First-principles data

Task: estimate the HSE result for Mg on Si's site in 4H-SiC (P63mc) (4H polytype, charge 0, spin 1, on the quasi-cubic site of Si, about Cs symmetry, nucleus: Si with 4 C at 1.86 to 1.90 Å, 1.86 Å from the atom with the most spin).
Answer: spin-up minus spin-down electron count in the atom's Voronoi cell 0.003 electrons, N_s↑ − N_s↓ in the atom's PAW sphere -0.003 electrons, p-orbital spin population in the atom's PAW sphere -0.008 electrons and d contribution to the site's PAW-sphere spin magnetisation 0.010 electrons

Q: What does DD-PBE0 on HSE06 geometries give for the Sn_Si–Fe_i center in silicon-I (charge +1, spin 3/2, about C2v symmetry, nucleus: Si with 4 Si at 2.35 to 2.36 Å, 4.55 Å from the atom with the most spin, mean of 2 alike)?
A: The spin-up minus spin-down electron count in the atom's Voronoi cell is 0.006 electrons.

Q: What does DD-PBE0 on HSE06 geometries give for the Fe_i defect in zincblende SiGe (an ordered alloy, charge +1, spin 3/2, about C3v symmetry, nucleus: Si with 4 Ge at 2.40 Å, 4.58 Å from the atom with the most spin, mean of 6 alike)?
A: The spin-up minus spin-down electron count in the atom's Voronoi cell is 0.006 electrons.

Task: estimate the DD-PBE0 on HSE06 geometries result for the Pt_i defect in β-silicon nitride (P6_3/m, #176) (charge +1, spin 1/2, about Ci symmetry, nucleus: Si with 4 N at 1.71 to 1.77 Å, 2.84 Å from the atom with the most spin, mean of 2 alike).
Answer: spin-up minus spin-down electron count in the atom's Voronoi cell -0.002 electrons

Task: estimate the HSE result for the F_O–F_O center in baddeleyite-type hafnium oxide (charge -1, spin 1/2, on the O site with 3 Hf at a mean 2.08 Å and the O site with 3 Hf at a mean 2.08 Å, about C1 symmetry, nucleus: Hf with 5 O at 2.05 to 2.60 Å and 1 F at 2.23 Å, with the most spin).
Answer: spin-up minus spin-down electron count in the atom's Voronoi cell 0.347 electrons, N_s↑ − N_s↓ in the atom's PAW sphere 0.006 electrons, p-orbital spin population in the atom's PAW sphere 0.004 electrons and d contribution to the site's PAW-sphere spin magnetisation 0.249 electrons

Task: estimate the HSE result for a vacancy of N next to a vacancy of Si in Si2N2O (Cmc21) (charge +1, spin 1, about C1 symmetry, nucleus: Si with 1 O at 1.62 Å and 3 N at 1.72 to 1.74 Å, 1.72 Å from the atom with the most spin, mean of 2 alike).
Answer: spin-up minus spin-down electron count in the atom's Voronoi cell 0.006 electrons, N_s↑ − N_s↓ in the atom's PAW sphere -0.004 electrons, p-orbital spin population in the atom's PAW sphere -0.007 electrons and d contribution to the site's PAW-sphere spin magnetisation 0.007 electrons

Q: What does PBEsol on HSE06 geometries give for the V_As–H_i center in zincblende gallium arsenide (F-43m, #216) (charge -1, spin 1/2, about C1 symmetry, nucleus: Ga with 3 As at 2.48 to 2.50 Å and 1 H at 2.56 Å, with the most spin) (remark: this charge is never the stable one)?
A: The spin-up minus spin-down electron count in the atom's Voronoi cell is 0.281 electrons.

Task: estimate the DD-PBE0 on HSE06 geometries result for the Cl_O defect in monoclinic zirconia (P2_1/c, #14) (charge 0, spin 1/2, on the O site with 3 Zr at a mean 2.09 Å, about C1 symmetry, nucleus: Zr with 7 O at 2.06 to 2.30 Å, 3.3 Å from the atom with the most spin).
Answer: spin-up minus spin-down electron count in the atom's Voronoi cell 0.022 electrons

Q: What does DD-PBE0 on HSE06 geometries give for the B_Si defect in zircon-type hafnium silicate (charge +1, spin 1, about C2v symmetry, nucleus: Hf with 8 O at 2.11 to 2.28 Å, 3.99 Å from the atom with the most spin) (remark: a lower, rearranged state exists)?
A: The spin-up minus spin-down electron count in the atom's Voronoi cell is 0.002 electrons.

Q: What does DD-PBE0 on HSE06 geometries give for the F_O–H_i center in HZO (Pc, #7) (polar orthorhombic phase, Hf and Zr in alternate (001) planes, charge -1, spin 1/2, on the O site with 1 Hf and 2 Zr at a mean 2.11 Å, about C1 symmetry, nucleus: Zr with 1 H at 2.04 Å, 6 O at 2.06 to 2.55 Å and 1 F at 2.50 Å, 3.51 Å from the atom with the most spin) (remark: this charge is never the stable one)?
A: The spin-up minus spin-down electron count in the atom's Voronoi cell is 0.249 electrons.

Task: estimate the DD-PBE0 on HSE06 geometries result for the P_Si defect in α-quartz silica (charge 0, spin 1/2, about C2 symmetry, nucleus: Si with 4 O at 1.60 to 1.63 Å, 3.06 Å from the atom with the most spin, mean of 2 alike) (remark: this charge is never the stable one).
Answer: spin-up minus spin-down electron count in the atom's Voronoi cell 0.001 electrons

Q: What does HSE give for Fe on Ga's site next to a vacancy of N in wurtzite GaN (P63mc) (charge +3, spin 5/2, about C3v symmetry, nucleus: Fe with 4 N at 1.90 to 2.33 Å and 3 Ga at 2.71 Å, part of the defect and with the most spin)?
A: The spin-up minus spin-down electron count in the atom's Voronoi cell is 4.077 electrons, the N_s↑ − N_s↓ in the atom's PAW sphere is 0.037 electrons, the p-orbital spin population in the atom's PAW sphere is 0.080 electrons and the d contribution to the site's PAW-sphere spin magnetisation is 3.856 electrons.